Simulation summary

wet-chemical oxidation of the Ge-Ge bond in the germanium model cluster Ge(OH)₃-GeH₃ by aqueous peracetic acid containing HF (stepwise oxidation, alternative to the lowest path found, 3 added explicit waters, 1 M preassembled etchant) was studied in r2SCAN-D4/SMD//B3LYP-D4 (remark: this method missed its lab check; ωB97M-V's barriers for Ge and SiGe are far above those from measured etch rates), where its maximum Gibbs energy rise from the reactants or any minimum to a later transition state at 25 °C equals 54.1 kJ/mol.
NH₃-promoted aqueous hydrolysis of the Si-O bond at Si(OH)₂-O in the SiO₂ ring model Si(OH)₂O(SiH₂O)₃ (3 additional explicit water molecules, 1 M etchant, associative mechanism) was studied in LC-ωPBE-D3(BJ)/SMD//B3LYP-D4 (remark: this method missed its lab check), where its maximum Gibbs energy rise from the reactants or any minimum to a later transition state at 25 °C equals 61.4 kJ/mol and its log10 of the reaction rate per bond in 1/s from the Eyring equation at 25 °C with 1 M etchant equals 2.0.
Within PBE0-D3(BJ)/SMD//B3LYP-D4, the aqueous cleavage of the Si-O bond of Si(OSiH3)3-OH (a cluster model of SiO2) by water (helped by NH3) (3 further explicit waters, etchant at 1 mol/L, associative path) (remark: this method missed its lab check) is found to have a maximum Gibbs energy rise from the reactants or any minimum to a later transition state at 25 °C of 64.8 kJ/mol and a log10 of the reaction rate per bond in 1/s from the Eyring equation at 25 °C with 1 M etchant of 1.4.
the aqueous-phase reaction of F⁻ with Si(SiH₃)F₂-SiH₃ (Si cluster model) that breaks the Si-Si bond (1 M etchant, 2 more waters treated explicitly, associative channel, distinct from the lowest-lying path found) was studied in LC-ωPBE-D3(BJ)/SMD//B3LYP-D4 (remark: this method missed its lab check; rough, as a constrained structure stands in for a saddle), where its maximum Gibbs energy rise from the reactants or any minimum to a later transition state at 25 °C equals 79.0 kJ/mol.
Within PBE0-D3(BJ)/SMD//B3LYP-D4, the reaction of the OH⁻ anion with GeH₂(SiH₃)–SiH₃ (model compound for SiGe) that cleaves the Ge–Si linkage in water (extra explicit H2O: 4, etchant: 1 mol/L, pathway: direct, no adduct) (remark: this method missed its lab check; ωB97M-V's barriers for Ge and SiGe are far above those from measured etch rates) is found to have a maximum Gibbs energy rise from the reactants or any minimum to a later transition state at 25 °C of 122.9 kJ/mol and a log10 of the reaction rate per bond in 1/s from the Eyring equation at 25 °C with 1 M etchant of -8.7.
Si-Si oxidation in the Si(SiH₃)F₂-SiH₃ silicon cluster model by H₂O₂(aq) (6 additional explicit water molecules, 1 M etchant, stepwise oxidation) was studied in ωB97M-V/C-PCM//B3LYP-D4 (remark: this method missed its lab check), where its maximum Gibbs energy rise from the reactants or any minimum to a later transition state at 25 °C equals 73.6 kJ/mol and its log10 of the reaction rate per bond in 1/s from the Eyring equation at 25 °C with 1 M etchant equals -0.1.
water-induced Si–O bond scission in aqueous Si(OSiH₃)F₂-OSiH₃ (a molecular model of SiO₂) (with 1 more explicit water, in pure H2O, adduct-forming associative path) was studied in PBE0-D3(BJ)/SMD//B3LYP-D4 (remark: this method missed its lab check), where its maximum Gibbs energy rise from the reactants or any minimum to a later transition state at 25 °C equals 70.8 kJ/mol and its log10 of the per-bond transition state theory rate in s⁻¹ at 25 °C in pure H2O equals 0.4.
the Mo-N bond-breaking reaction in wet etching of an oxidized molybdenum nitride surface (modeled as the cluster MoO₂(OH)-NHMoO₂OH) by aqueous HCl (with 3 extra waters treated explicitly, 1 mol L⁻¹ preassembled etchant, metal first coordinates the incoming group) was studied in LC-ωPBE-D3(BJ)/SMD//B3LYP-D4 (remark: this method missed its lab check; the metal has fewer neighbors than in many solids, so may react far more easily than its film; the metal may hold too few waters; ωB97M-V's barriers on metals are below measured ones; forms with a further bridge, which can be much lower, were left out), where its maximum Gibbs energy rise from the reactants or any minimum to a later transition state at 25 °C equals 26.1 kJ/mol and its log10 of the Eyring rate constant per bond (s⁻¹) at 25 °C and 1 M preassociated etchant equals 8.2.
Within ωB97M-V/C-PCM//B3LYP-D4, the aqueous cleavage of the Sn-O bond of Sn(OH)F2-OSn(OH)3 (a cluster model of SnO2) by HF (3 further explicit waters, etchant at 1 mol/L, a path on which the metal first binds the new group) (remark: this method missed its lab check; the metal has fewer neighbors than in many solids, so may react far more easily than its film; the metal may hold too few waters; ωB97M-V's barriers on metals are below measured ones; forms with a further bridge, which can be much lower, were left out) is found to have a maximum Gibbs energy rise from the reactants or any minimum to a later transition state at 25 °C of 68.3 kJ/mol and a log10 of the reaction rate per bond in 1/s from the Eyring equation at 25 °C with 1 M etchant of 0.8.